Nb2AsP (Imm2), (100) surface, 10.1 Å film by r2SCAN -> work function 4.7 eV
Li2PdGa (F-43m), (110) surface, 10.6 Å film by PBE -> work function 3.5 eV
Nb2SC MAX phase(11-20) slab (P6_3/mmc), 6.5 Å film by PBEsol -> work function 4.1 eV
TiVGe4 (F222), (110) surface, 4.3 Å film by PBE -> work function 4.5 eV
monoclinic HfSnS2Se2 (P2/m), 2D slab, 2 layers by LDA -> work function 6.3 eV
MnP-type nickel germanide(010) slab, 6.9 Å film by LDA -> work function 4.6 eV
Ag3Sn, film with its surfaces parallel to the (100) planes, about 7 Å thick, with Ni for the outermost Ag by PBEsol -> work function 4.5 eV
ZrMoP (P-62m), (10-10) surface, 17.9 Å film by PBEsol -> work function 3.8 eV
tetragonal TaGa3(100) slab (I4/mmm), 9.5 Å film by PBEsol -> work function 4.5 eV
cubic palladium monosilicide(001) slab (P2_13), 7.3 Å film by PBE -> work function 4.5 eV
ScBiSb2Te6, Cd incorporated on the Sb sublattice (CdSb) (site 1 of 2) in a sheet, 1 in 4 by PBE (remark: doubtful) -> work function 5.0 eV
D0c Pt3Al(101) slab, 8.9 Å film by PBE -> work function 5.2 eV
B19 TiPt (Pmma), (001) surface, 14.5 Å film by PBE -> work function 3.4 eV
hexagonal TiMoN2(11-20) slab (P-6m2), 4.3 Å film by LDA -> work function 3.9 eV
orthorhombic Ta2NbN3(010) slab (Ima2), 4.5 Å film by LDA -> work function 4.6 eV
cubic ruthenium(111) slab (Fm-3m), 6.5 Å film by optB88-vdW -> work function 5.3 eV [measured: Ru (hexagonal close packed, P63/mmc): work function = 4.71 eV]